Simulation summary

PET-OMAD-S (machine-learned potential) predicts that TaMoRuIr5 (Pmm2) has a volume per atom of 14.3 Å³ per atom. MACE-MPA-0 (machine-learned potential) predicts that Mn3Fe9NiPt2 (Cm) has a formation energy per atom of 0.05 eV/atom. WC predicts that CaGd3Se4 (Cmmm) (remark: not the ground state) has a density of electronic states g(E) within roughly 0.2 eV on either side of the Fermi level of 1.137 states/eV per atom, a near-E_F spin polarization of -67.69 % and a maximum spin magnetic moment on a single atom of 6.817 μB. HSE06 hybrid DFT predicts that ScPt5As (P4/mmm) has a lowest zone-centre optic mode frequency (negative when imaginary) of 82.48 cm^-1. SevenNet-0 (machine-learned potential) predicts that In2Ge2O7 (Fd-3m) has a formation energy per atom of -1.64 eV/atom. r2SCAN+D3(BJ) gives C2H2Cl4 (P21/c) a shortest bond length from C to its first coordination sphere of 1.088 angstrom and a longest C bond length in the first coordination shell of 1.089 angstrom. PBEsol+SOC predicts that UIr2Ge2 (I4/mmm) (remark: not the ground state; doubtful) has a magnetization M of 0.30 μB per atom. HSE06+D3 predicts that C4H10 (P21/c) (remark: doubtful) has a CBM effective mass of 1.95 m0. r2SCAN+D4+SOC predicts that C8H20Cu2I2N4S4 (P-1) has a calculated minimum direct band gap of 2.160 eV. SCAN predicts that MgCuSTe (P4/mmm) has a density of electronic states g(E) within roughly 0.2 eV on either side of the Fermi level of 0.407 states/eV per atom and an avg. Fermi velocity v_F of 4.870 10⁵ m/s. SevenNet-0 (machine-learned potential) predicts that Rb2AgHoF6 (P4/mmm) has a formation energy per atom of -2.92 eV/atom. HSE06 hybrid DFT predicts that Mg2C (Fm-3m) (-2.25% biaxial strain in the (001) plane, other dimensions held) has a CBM effective mass of 0.26 m0. SevenNet-0 (machine-learned potential) gives Sr2FePtO6 (R-3) a lowest zone-centre optic mode frequency (negative when imaginary) of 50.79 cm^-1. DFT-LDA gives CaAu2Sn7 (I4/mmm) a calculated band gap of 0.00 eV. Experimentally, C (phase not stated) has a density of 3.5 g/cm³ (293 K, higher of two allotrope values). r2SCAN meta-GGA predicts that M-carbon (C) has a crystal density of 3.374 g/cc, a mean nearest-neighbour distance of 1.520 angstrom, a unit-cell edge length a of 9.163 angstrom, a unit-cell edge length b of 2.516 angstrom, a c of 4.134 angstrom and a β angle of the conventional unit cell of 97.02 °. rVV10 predicts that PdSe2 (P21/c) (-2% biaxial strain parallel to (010)) has a longest Pd bond length in the first coordination shell of 2.526 angstrom and a strain perpendicular to the (010) plane of 1.005 %.